Simulation summary

At the HISS level, N on O's site in amorphous In-Ga-Zn oxide (In:Ga:Zn = 5:1:3) (at an O site originally bonded to In at 2.07 Å, Zn at 2.15 Å, In at 2.23 Å, In at 2.34 Å, Fermi level at the conduction band minimum, against ½N2 and ½O2) (remark: a learned potential made the glass; not checked against measurements, and a related check on crystals missed; one site in one model; may include the glass's own relaxation) shows an energy of formation for charge state +1 of 5.77 eV and an energy of formation for charge state -1 of 4.18 eV. According to PBE0-D3(BJ)//ωB97X-D3(BJ), gaseous SiF (name: fluorosilylidyne radical) (remark: not checked against measurements) has an IP_vert of 7.63 eV, a vertical EA of 0.88 eV and a first VDE of the corresponding monoanion of 1.03 eV. At the HSE06 on r²SCAN geometries level, an H atom (of a hydroxyl; nearest O at 0.979 and 1.99 Å; its O has Zn at 2.05 Å (which has 4 O), In at 2.23 Å (6 O), In at 2.25 Å (6 O)) at interstitial H (charge -1; as a hydroxyl; nearest metals In at 2.6 Å, Zn at 2.6 Å, In at 2.6 Å, In at 2.6 Å and Zn at 2.7 Å) in a-InGaZnO (In:Ga:Zn = 2:1:1) (remark: such values missed their lab check, which had only other elements; a learned potential made the glass; it may ionize in a larger cell; metals trap two of the electrons, and in HSE06 such forms are almost never as stable as charge +1) shows a C_Q (e²qQ/h) of ²H of 0.251 MHz and a quadrupolar asymmetry parameter η_Q of 0.04. At the HSE06-D3(BJ)//r²SCAN+rVV10 level, the etch step (*Ge)(*GeF)(*Si)SiF + F2(g) → (*Ge)(*Si)SiF2 + *GeF2 (F2 breaking the Si-Ge dimer bond) on Si0.5Ge0.5(100) 2×1 with a single F bonded to each dimer atom (at a site where one Si atom starts bonded to F at 1.59, Si at 2.36, Ge at 2.39, Ge at 2.47 Å, 1.22 nm² cell) (remark: not checked against measurements; one random arrangement of the alloy) shows a reaction energy referenced to the separated reactants of -7.49 eV. At the ωB97M-V//ωB97X-D3(BJ) level, the gas-phase dissociation V(O)Me2⁺ → V(O)Me⁺ + CH3 (remark: not checked against measurements) shows a dissociation energy D_0 of 2.08 eV. According to scalar-relativistic LDA, an isolated neutral H–P atom pair (lowest electronic state found, relative to the separate atoms) (remark: not checked against measurements) has a V(r = 0.25 Å) of 252.0 eV, a V(r = 0.3 Å) of 178.0 eV, a V(r = 0.35 Å) of 131.6 eV, a V(r = 0.4 Å) of 99.93 eV, a V(r = 0.45 Å) of 76.77 eV and a V(r = 0.5 Å) of 59.08 eV. According to PBE0-D3(BJ), the gas-phase reaction ZnEt2 + H2S → ZnEt(SH) + C2H6 (remark: not checked against measurements) has a molar enthalpy of reaction, Δ_rH_m, at 298 K of -126.1 kJ mol⁻¹ and a ΔrS(298 K, 1 bar) of 3 J/(mol K). At the r²SCAN-D4//ωB97X-D3(BJ) level, the gas-phase dissociative ionization e⁻ + Mo(PMe3) → Mo + PMe3⁺ + 2 e⁻ (remark: not checked against measurements; a ground state's spin is unsure) shows a thermochemical reaction threshold ΔE(0 K) of 7.97 eV. According to DFT-r2SCAN, P42/nmc tetragonal ZrO2:N (3.12% of anion sites) with charge-compensating V_O (1.56% of O sites) (clamped to the polar phase's (001) plane at +2% biaxial strain, in its own lowest orientation, Zr32O61N2 cell) (remark: not checked against measurements; the tetragonal cell is distorted, and is tetragonal only on average) has a theoretical E_gap (counting any defect levels) of 3.8 eV. At the rev-vdW-DF2 level, Ti(N(CH3)2)2 adsorbed on Al-terminated γ-TiAl(110) shows a net Bader charge of the adsorbate of -0.52 e, a ΔΦ_ads at an area of 1.37 nm² per adsorbate of -0.92 eV and a largest harmonic frequency of the adsorbed species of 2991 cm^-1. At the rev-vdW-DF2 level, the reaction CH2NH* → CH2N* + H* on Pt(111) (remark: not checked against measurements) shows a surface reaction energy ΔE, each adsorbate in its own cell of 0.15 eV. At the DFT (LDA) level, wurtzite AlN co-doped with Ca (4.17% of cation sites) and Zr (4.17% of cation sites) (stress-free, one quasi-random Al44Ca2Zr2N48 cell, uniform polarization reversal through the layered hexagonal structure) (remark: not checked against measurements) shows a polarisation switching barrier of 165.9 meV per formula unit, an E_reversed − E_initial (dopants fixed in place) of 6.6 meV per formula unit and a P_s along c (ΔP/2) of 129.0 μC/cm2.